{"formula": "ZrMo2SiC4", "sg": "P3m1", "case": "+1% biaxial strain in the (11-20) plane, other dimensions held", "xc": "HSE06", "average DOS within approximately ±0.2 eV of the Fermi level [states/eV per atom]": 0.239}
{"formula": "Ta6ZrRu", "sg": "I4/mmm", "case": "fixed Ta6VRu cell", "xc": "PBEsol", "average DOS within approximately ±0.2 eV of the Fermi level [states/eV per atom]": 0.890}
{"formula": "PtPd2Zn6", "sg": "C2/m", "case": "biaxial ε_∥ = -0.75%, (001) plane", "xc": "LDA", "average DOS within approximately ±0.2 eV of the Fermi level [states/eV per atom]": 0.260}
{"formula": "Ti2RhAl2", "sg": "R3m", "xc": "PBEsol", "average DOS within approximately ±0.2 eV of the Fermi level [states/eV per atom]": 0.893}
{"formula": "CaYCo2Si", "sg": "Imm2", "xc": "LDA", "average DOS within approximately ±0.2 eV of the Fermi level [states/eV per atom]": 0.663}
{"formula": "Fe2Pd", "sg": "P-3m1", "xc": "PBEsol", "average DOS within approximately ±0.2 eV of the Fermi level [states/eV per atom]": 1.160, "spin polarization near the Fermi level [%]": -78.89, "largest single-site spin moment (m_max) [μ_B]": 2.910}
{"formula": "V2AgTe4", "sg": "P3m1", "xc": "rev-vdW-DF2", "average DOS within approximately ±0.2 eV of the Fermi level [states/eV per atom]": 0.683, "spin polarization near the Fermi level [%]": -32.51, "largest single-site spin moment (m_max) [μ_B]": 0.493}
{"formula": "Co3Ga2Al2", "sg": "R-3m", "xc": "SOGGA", "average DOS within approximately ±0.2 eV of the Fermi level [states/eV per atom]": 0.706}
{"formula": "Mg3TaS4", "sg": "Cmmm", "xc": "HSE06", "average DOS within approximately ±0.2 eV of the Fermi level [states/eV per atom]": 0.243}
{"formula": "Fe3GaCd2", "sg": "P4/mmm", "xc": "PBEsol", "remark": "doubtful", "average DOS within approximately ±0.2 eV of the Fermi level [states/eV per atom]": 0.940, "spin polarization near the Fermi level [%]": -56.42}
{"formula": "Pt2Cu3Al5", "sg": "P4/mmm", "case": "uniaxial strain ∥ [110]: +3.6%", "xc": "MS2", "average DOS within approximately ±0.2 eV of the Fermi level [states/eV per atom]": 0.274}
{"formula": "InTe", "sg": "Fm-3m", "case": "+2% uniaxial strain along [110], other dimensions held", "xc": "LDA", "average DOS within approximately ±0.2 eV of the Fermi level [states/eV per atom]": 0.448, "average band velocity magnitude at E_F [10⁵ m/s]": 10.34, "energy relative to the unstrained structure [meV per atom]": 2.543, "σ_uniaxial (tensile > 0) [GPa]": 1.469}
{"formula": "GdCu2", "sg": "Imma", "xc": "r2SCAN", "average DOS within approximately ±0.2 eV of the Fermi level [states/eV per atom]": 0.646, "spin polarization near the Fermi level [%]": 6.69, "largest single-site spin moment (m_max) [μ_B]": 7.199}
{"formula": "Ru2Mo2Si3Ge", "sg": "P4mm", "xc": "r2SCAN+rVV10", "average DOS within approximately ±0.2 eV of the Fermi level [states/eV per atom]": 0.598}
{"formula": "MnCo4Ga3", "sg": "Pmmm", "xc": "r2SCAN", "remark": "doubtful", "average DOS within approximately ±0.2 eV of the Fermi level [states/eV per atom]": 0.373, "spin polarization near the Fermi level [%]": 46.68, "largest single-site spin moment (m_max) [μ_B]": 3.423}
{"formula": "orthorhombic NiGe", "case": "applied [100]–[001] shear of +3.6%", "xc": "LDA", "average DOS within approximately ±0.2 eV of the Fermi level [states/eV per atom]": 0.328}